MgPb3Se2Te2 in P3m1, No. 156 was studied in LDA (remark: doubtful), where its average electron effective mass equals 0.70 m0.
Within GGA-PBEsol, Si2N2O in Cmc21 (+1% uniaxial strain along [001]) is found to have an average electron effective mass of 0.46 m0.
Within TPSS, Bi2Sb2SeTe5 in Pm is found to have an average electron effective mass of 0.12 m0.
Within GGA-PBEsol, a 2D slab of BaSb2Te4 is found to have an average electron effective mass of 0.11 m0.
Within vdW-DF-cx, BSnN2Cl in I-4m2, No. 119 is found to have an average electron effective mass of 0.21 m0.
delafossite CuRhO2 in R-3m (-0.8% uniaxial strain along [1-100]) was studied in optB88-vdW (remark: doubtful), where its average electron effective mass equals 0.54 m0.
Cd2Zn2Se3Te in Pm, No. 6 was studied in GGA-PBEsol, where its average electron effective mass equals 0.07 m0.
CaSn2CdO4 in Pm, No. 6 (at 3 GPa) was studied in LDA (remark: doubtful), where its average electron effective mass equals 0.52 m0.
Within LDA, Ba3HfTi2O9 in P4/mmm, No. 123 is found to have an average electron effective mass of 0.61 m0.
Within PBEsol+D3, AlInGa2O6 in P-3m1, No. 164 is found to have an average electron effective mass of 0.24 m0.
InAsF4 in Cmmm, No. 65 was studied in GGA-PBE, where its average electron effective mass equals 0.68 m0.
Within LDA, rock-salt MgS in Fm-3m is found to have an average electron effective mass of 0.34 m0.
Ba2ZnS3 in Pnma (-1.5% biaxial strain in the (001) plane) was studied in GGA-PBE, where its average electron effective mass equals 0.56 m0.
Within PBE+D3, InAl2GaO6 in R3, No. 146 (+3% biaxial strain in the (0001) plane) is found to have an average electron effective mass of 0.26 m0.
Within GLLB-SC, AlN (aluminum nitride) (+3.6% shear strain between [0001] and [11-20]) is found to have an average electron effective mass of 0.32 m0.
Within GGA-PBEsol, Pb2ZrTiO6 (PZT 50/50) in Amm2, No. 38 (+2% uniaxial strain along [100]) (remark: doubtful) is found to have an average electron effective mass of 0.46 m0.
Mg3CdO4 in Cm, No. 8 (at 2 GPa) was studied in GGA-PBEsol, where its average electron effective mass equals 0.29 m0.
3C-silicon carbide was studied in GGA-PBE, where its average electron effective mass equals 0.30 m0. In the lab, SiC (F-43m) shows an electron mass of 0.31 m_e (zincblende).
TiPb3O6 in P4/mmm was studied in GGA-PBEsol (remark: doubtful: the gap is so narrow that the bands may be inverted), where its average electron effective mass equals 0.22 m0.
Within SCAN, CdAl4As4S in R3m, No. 160 is found to have an average electron effective mass of 0.34 m0.
SnSi4C5 in P3m1, No. 156 was studied in r²SCAN, where its average electron effective mass equals 0.33 m0.
LiCuH2 in R-3m, No. 166 (started as C2/m) was studied in GGA-PBE, where its average electron effective mass equals 0.15 m0.
Within GGA-PBE, TiWO5 in Pmc21, No. 26 (-1% biaxial strain in the (001) plane) (remark: doubtful) is found to have an average electron effective mass of 1.54 m0.
W4S5Se3 in Cm, No. 8 (-1% uniaxial strain along [001]) was studied in PBE+D3(BJ) (remark: doubtful), where its average electron effective mass equals 0.48 m0.
Zn2SiO4 in I-42m was studied in LDA, where its average electron effective mass equals 0.36 m0.
GaPO4 (gallium phosphate) in I-4, No. 82 was studied in GLLB-SC, where its average electron effective mass equals 0.61 m0.
MgZnO2 in Pm, No. 6 (-1.5% biaxial strain in the (001) plane) was studied in LDA, where its average electron effective mass equals 0.27 m0.
Within r²SCAN, HfSnGe2O8 in I-4 is found to have an average electron effective mass of 0.31 m0.
Within GGA-PBEsol, RbGaO2 in Fd-3m (+2% biaxial strain in the (001) plane, other dimensions held) is found to have an average electron effective mass of 0.30 m0.
Within GGA-PBEsol, ScAlZrO5 in Amm2, No. 38 (at 6 GPa) is found to have an average electron effective mass of 1.84 m0.
Within r²SCAN, KScSn2O6 in Amm2, No. 38 is found to have an average electron effective mass of 0.24 m0.
Within GGA-PBE, Hf2Si3C5 in R3m, No. 160 (+3% biaxial strain in the (0001) plane) is found to have an average electron effective mass of 0.72 m0.